Computed values

HSE06 run on tetragonal HfRh6Ga in P4/mmm (remark: doubtful: it includes the strain energy of another functional's geometry) finished: ΔH_f = -0.68 eV atom⁻¹
PBEsol run on orthorhombic Na2HgBr2Cl2 in Cmmm finished: static k value = 7.5
PET-OMat-S (machine-learned potential) run on orthorhombic Hg2Cd3SSe4 in Imm2 finished: ΔH_f = -0.45 eV atom⁻¹
r2SCAN+D3(BJ)-ATM run on SrCdBiF in P4/nmm, +1% uniaxial strain along [110] finished: calculated energy band gap = 0.89 eV
HSE06+BSE run on CaPbHfZrO6 in Cm finished: real part of the complex refractive index at 589 nm with excitonic effects = 2.428
LDA run on CsKH2I4 in I422, at 2 GPa finished: calculated energy band gap = 3.41 eV
r2SCAN run on trigonal Ge2Sn4Se5Te in P3m1 (remark: without LO-TO splitting) finished: highest optical phonon frequency at Γ = 181 cm-1
LDA run on monoclinic SnBr2 in C2/m, uniaxial strain ∥ [100]: +1.5% finished: volume = 29.4 Å³ per atom
HSE06 run on trigonal NbMoAl10 in P312 finished: volume = 15.6 Å³ per atom
SevenNet-0 (machine-learned potential) run on SnSi3CGe3 in Pm finished: polycrystalline transverse sound velocity = 2.329 km/s, Debye temperature from elastic wave velocities = 284.2 K
PBEsol run on NiAs-type MgTe in P63/mmc, -1.5% biaxial strain in the (11-20) plane finished: static k value = 18.2; vs observed: unstrained MgTe (β, wurtzite, P63mc): static permittivity 6.1
TASK run on triclinic Zn2Ge2P2SbAs in P1, +0.8% (001) biaxial strain finished: calculated energy band gap = 1.15 eV
r2SCAN+rVV10 run on rhombohedral Ge3Sb2Se2Te4 in R3m finished: cell parameter a = 4.108 Å, c = 62.92 Å, volumetric mass density = 6.121 g/cm^3, mean nearest-neighbour distance = 2.834 Å
PET-MAD-S 1.6 (machine-learned potential) run on hexagonal SrHgSn in P6_3mc, uniaxial strain ∥ [0001]: +1% (remark: without LO-TO splitting) finished: highest optical phonon frequency at Γ = 132 cm-1
r2SCAN+D3(BJ) run on triclinic CsTaOBrF3 in P1 (remark: doubtful) finished: average electron effective mass = 1.68 m₀
r2SCAN run on orthorhombic HfRu2TiO8 in Cmmm finished: volumetric mass density = 6.973 g/cm^3, mean nearest-neighbour distance = 1.971 Å, cell parameter a = 6.556 Å, b lattice parameter = 6.584 Å, c = 6.140 Å, mean distance d_avg of the 6 nearest atoms from the Ru site = 1.982 Å
PET-OMat-S (machine-learned potential) run on NaSbTe2 in R-3m finished: volume = 32.4 Å³ per atom
r2SCAN run on Hf2OSe in R3m finished: ΔH_f = -1.63 eV atom⁻¹
MS1 run on hexagonal Na3Ba3AsSb2 in P-62m finished: directionally averaged hole effective mass (harmonic mean) = 0.299 m₀
HISS run on orthorhombic InAl3Sb4 in Pmm2 finished: calculated direct band gap = 1.916 eV
PBEsol run on tetragonal CsNaCdTe2 in I-4m2 finished: ΔH_f = -0.80 eV atom⁻¹
r2SCAN+D3(BJ) run on orthorhombic F in Fmmm, under an applied pressure of 2 GPa (remark: without LO-TO splitting) finished: highest optical phonon frequency at Γ = 1031 cm-1
r2SCAN run on orthorhombic In2Ga3P3TeSe2 in Pmm2 finished: average DOS within approximately ±0.4 eV of the Fermi level = 0.050 states/eV per atom, maximum zone-centre phonon frequency ω_max of the modelled cell = 371.9 cm-1, mixing energy relative to In2Ga3P3Se3 and In2Ga3P3Te3 in the Pmm2 structure = -7.644 meV per atom
SCAN run on monoclinic HfWMo2Te8 in C2 (remark: doubtful: it includes the strain energy of another functional's geometry) finished: ΔH_f = -0.25 eV atom⁻¹
PBEsol run on trigonal Pd9Mg2Zn in P-3m1 finished: ΔH_f = -0.40 eV atom⁻¹
SCAN run on ScPd2Ga in P4/mmm finished: average DOS within approximately ±0.2 eV of the Fermi level = 0.459 states/eV per atom, Fermi-surface average of v_F = 5.643 10⁵ m/s
MS1 run on hexagonal PdAgO2 in P6_3/mmc finished: average DOS within approximately ±0.2 eV of the Fermi level = 0.702 states/eV per atom
HSE06 run on Al7As5Sb2 in R3m finished: calculated direct band gap = 1.463 eV
r2SCAN run on tetragonal InGeGaTe3 in I4mm, +2% (100) biaxial strain finished: calculated energy band gap = 0.00 eV
rVV10 run on TiV in Imma finished: volume = 15.4 Å³ per atom
vdW-DF-cx run on YZrIr2Al in I-4m2, +2.4% uniaxial strain along [001] finished: volume = 19.7 Å³ per atom
PBEsol+U run on cubic Ra2ErMoO6 in Fm-3m finished: average DOS within approximately ±0.2 eV of the Fermi level = 0.371 states/eV per atom, spin polarization around the Fermi energy = -9.62 %, highest spin magnetic moment among all atomic sites = 2.942 Bohr magnetons